Within BEEF-vdW, yttrium lutetium cobalt carbide (YLu3Co4C4) (I-42m) is found to have a calculated band gap Eg of 0.00 eV.
Within r2SCAN+SOC, ScNi5 intermetallic (Cmmm) is found to have a calculated band gap Eg of 0.00 eV.